Simulation summary

When the gas-phase ion-pair formation e⁻ + MoMeF4 → MoMeF3⁺ + F⁻ + e⁻ is calculated with B2GP-PLYP-D3(BJ)//ωB97X-D3(BJ) (remark: not checked against measurements), the thermodynamic threshold (T = 0 K) is 9.49 eV.
We ran RPBE//rev-vdW-DF2 on *Rh(CH3)F5 + *H → *RhF5 + *CH4 on Rh(111) (remark: the saddle is only one stage's, and another may be higher; a much lower path may exist; DFT didn't follow the whole path) and found that its barrier height from the separately adsorbed reactants is 1.53 eV.